{"compound": "monoclinic Sn6Te5S", "space_group": "C2/m", "method": "r2SCAN+rVV10", "Sn 5s electron count per atom (filled states)": 1.9, "DOS-weighted average of E − E_F over occupied Sn 5s states [eV]": -6.70, "Sn 5p electron count per atom (filled states)": 1.9, "Te 5s electron count per atom (filled states)": 1.8, "DOS-weighted average of E − E_F over occupied Te 5s states [eV]": -11.90, "Te 5p electron count per atom (filled states)": 4.3}
{"compound": "trigonal Fr2LiGaF6", "space_group": "P-3m1", "method": "r²SCAN", "mean Bader charge on francium atoms [e]": 0.95, "mean Bader charge on lithium atoms [e]": 0.91, "mean Bader charge on gallium atoms [e]": 2.16, "mean Bader charge on fluorine atoms [e]": -0.83}
{"compound": "monoclinic SrAg2SnSe2S2", "space_group": "C2", "method": "r2SCAN+rVV10", "energy spacing of the two uppermost valence bands [eV]": 1.90}
{"compound": "Sm2Fe3Si5", "space_group": "P4/mnc", "method": "r²SCAN", "mean Sm Bader volume [Å³]": 17.0, "mean Fe Bader volume [Å³]": 12.9, "mean Si Bader volume [Å³]": 15.9}
{"compound": "trigonal CsFeMo2O8", "space_group": "P-3", "method": "r2SCAN+U", "bandgap pressure coefficient α_P [meV/GPa]": 52.0, "calculated bandgap volume deformation potential α_V [eV]": -0.78, "calculated volume deformation potential of the minimum direct band gap [eV]": -0.77, "volume scaling exponent of the magnetic moment": 0.01, "K [GPa]": 14.9}
{"compound": "tetragonal CaCu2Zn4", "space_group": "I4/mmm", "method": "r²SCAN", "C11 [GPa]": 143, "C12 [GPa]": 75.2, "C13 [GPa]": 42.2, "C33 [GPa]": 190, "C44 [GPa]": 38.1, "C66 [GPa]": 42.3}
{"compound": "CaRuRhSi2", "space_group": "I-4m2", "method": "r²SCAN", "bulk modulus [GPa]": 129}
{"compound": "tetragonal TaNbPtAu", "space_group": "P4mm", "method": "r²SCAN", "mean interband ε″ (800–2500 nm)": 32}
{"compound": "tetragonal Sr2AgGa3Sn4", "space_group": "P-4m2", "method": "r²SCAN", "imaginary part of the interband dielectric function at 0.5 eV": 46, "imaginary part of the interband dielectric function at 0.75 eV": 28, "imaginary part of the interband dielectric function at 1 eV": 17, "imaginary part of the interband dielectric function at 1.25 eV": 13, "imaginary part of the interband dielectric function at 1.5 eV": 17, "imaginary part of the interband dielectric function at 2 eV": 30}
{"compound": "MnNi6Ga5", "space_group": "Cmmm", "method": "r²SCAN", "G [GPa]": 49.2, "elastic modulus [GPa]": 135, "Poisson coefficient": 0.37, "density [g/cm3]": 8.73, "K [GPa]": 171, "universal anisotropic index": 6.4}
{"compound": "AgAuF4", "space_group": "C2/c", "method": "r2SCAN+rVV10", "bandgap pressure coefficient α_P [meV/GPa]": -47.6, "calculated bandgap volume deformation potential α_V [eV]": 1.85, "calculated volume deformation potential of the minimum direct band gap [eV]": 1.77, "K [GPa]": 38.9}
{"compound": "tetragonal La2Pt3AgGe4", "space_group": "P-4m2", "method": "r²SCAN", "volume per atom [Å3/atom]": 19.8}
{"compound": "LaRhZn11", "space_group": "C2/m", "method": "r²SCAN", "lightness in the CIE L*a*b* color space": 83, "color coordinate a*": -1, "CIE b*": 1, "metric chroma C*_ab": 1}
{"compound": "C11H8Fe2O7S2", "space_group": "P-1", "method": "r2SCAN+rVV10", "volume per atom [Å3/atom]": 12.0}
{"compound": "monoclinic Co3Te4", "space_group": "C2/m", "method": "r²SCAN", "remark": "metallic, and in good metals electrons carry most of the heat", "B/G": 1.55, "longitudinal wave velocity [km s⁻¹]": 3.95, "shear-wave speed c_s [km s⁻¹]": 2.33, "Debye-averaged speed of sound [km s⁻¹]": 2.58, "T_D [K]": 281, "κ_min [W m⁻¹ K⁻¹]": 0.64}
{"compound": "SrIn6Sn2", "space_group": "P-3m1", "method": "r²SCAN", "σ_abs/V for a small spherical nanoparticle in water at λ = 400–700 nm [μm²/μm³]": 7.0, "σ_abs/V for a small spherical nanoparticle in water at λ = 700–1350 nm [μm²/μm³]": 1.8}